DFT results

At the BEEF-vdW level, NbNi2Si2 [I4/mmm] (compare: mixture) shows a formation energy in BEEF-vdW of -0.556 eV per atom, a spread of the formation energy over BEEF-vdW's ensemble of 0.147 eV per atom, a spread of the energy above the mixture of its competing phases of 22 meV per atom and a share of the ensemble in which it lies below the mixture of its competing phases of 1 %.
At the r²SCAN+rVV10 level, NaCu$_2$InI$_6$ [C2/m, #12] shows a formation energy of -0.58 eV per atom.
At the r²SCAN+U level, vanadium dioxide [P2$_1$, #4] shows a theoretical least direct gap of 0.20 eV.
At the r²SCAN+rVV10 level, RbIrPb$_3$ [P6$_3$/mmc, #194] shows a shear modulus of 21 GPa and a Young's modulus of 52 GPa.
According to PBE, AsP [P2$_1$3, #198] has a density of 4.02 g/cm³, an energy above competing phases of 73 meV/atom and a cohesive energy of 3.15 eV/atom.
At the r²SCAN+U level, LiFe$_2$(PO$_4$)$_2$ [Cm, #8] shows a largest atomic moment of 3.96 μB, a magnetisation of 0.00 T and a lead of parallel spins over the best other order of -12 meV per magnetic atom.
According to PBE, lanthanum metaborate [R3, #146] has a density of 4.97 g/cm³, an energy above competing phases of 45 meV/atom and a cohesive energy of 6.89 eV/atom. Experimentally, LaB3O6 (C2/c) has a density of 4.219 g/cm³ (single crystal, calculated from X-ray cell).
At the r²SCAN+U level, PbCo$_2$(HPO$_3$)$_3$ [R3m, #160] shows a magnetic moment of 0.00 μB per atom.
At the PBEsol level, Ti$_5$FeGe$_2$ [Cmcm, #63] shows a volume of 15.2 Å³ per atom.
At the HSE06 level, Ca$_4$IrO$_6$ [R$\bar{3}$c, #167] shows a magnetic moment of 0.09 μB per atom.
According to HSE06, MgHgSiS$_4$ [I$\bar{4}$, #82] has a theoretical least direct gap of 3.66 eV.
At the r2SCAN level, HfTiGe [I4/mmm, #139] shows a volume of 17.7 Å³ per atom.
At the r²SCAN+rVV10 level, ZnBe$_3$ReN$_5$ [Cc, #9] shows a magnetic moment of 0.00 μB per atom.
At the r2SCAN level, NiFe2VO6 [P21] shows a largest atomic moment of 3.69 μB, a magnetisation of 0.00 T and a lead of parallel spins over the best other order of -181 meV per magnetic atom.
According to r2SCAN, BaThS$_6$ [Pm$\bar{3}$, #200] has a formation energy of -1.48 eV per atom.
At the r²SCAN+rVV10 level, ThZr2Te6 [R-3] shows a formation energy of -1.13 eV per atom.
According to r2SCAN, FeSbF$_8$ [C2/m, #12] has a formation energy of -2.41 eV per atom.
At the r2SCAN level, Be(BF4)2 [C2] shows a formation energy of -3.10 eV per atom.
According to r²SCAN+rVV10, Ag$_2$InAlSe$_4$ [P222$_1$, #17] has a volume of 25.9 Å³ per atom.
At the r2SCAN level, Cu2ZrTe3 [C2/m] shows a magnetic moment of 0.00 μB per atom.
According to r²SCAN+U, Mn$_2$NF [I$\bar{4}$2d, #122] has a density of 4.13 g/cm³.
According to r2SCAN, molybdenum dinitride [P6$_3$/mmc, #194] has a formation energy of -0.41 eV per atom.
According to r²SCAN+U, Li$_2$Co$_2$(SO$_4$)$_3$ [Fmm2, #42] has a formation energy of -1.74 eV per atom.
According to r2SCAN, CaOs$_2$O$_6$ [R32, #155] has a largest atomic moment of 0.98 μB and a magnetisation of 0.00 T.
At the r2SCAN level, GdV$_2$B$_6$ [P6/mmm, #191] shows a volume of 9.1 Å³ per atom.
At the r²SCAN+rVV10 level, Na$_2$WCl$_6$ [P2$_1$/c, #14] shows a formation energy of -1.56 eV per atom.
According to r2SCAN, TaNbOs [Cmmm] has a volume of 16.5 Å³ per atom.
According to r2SCAN, TaFe3B2 [P6/mmm] has a volume of 10.2 Å³ per atom.
At the r2SCAN level, YZr2CuGa2 [Cmcm] shows a formation energy of -0.52 eV per atom.
At the r2SCAN level, BaCuF$_4$ [Cmc2$_1$, #36] shows a spin polarisation of a current along its best direction of 0.0 %, a largest altermagnetic splitting of 0.00 eV, a mean altermagnetic splitting of 0.000 eV and a lead of the best altermagnetic order over the best other of -0.8 meV per magnetic atom.
At the r²SCAN+rVV10 level, Na2TcI6 [P-31m] shows a density of 4.51 g/cm³ and a cohesive energy of 2.71 eV/atom.
At the r²SCAN+rVV10 level, Ag$_2$ZrTe$_3$ [C2/m, #12] shows a formation energy of -0.56 eV per atom.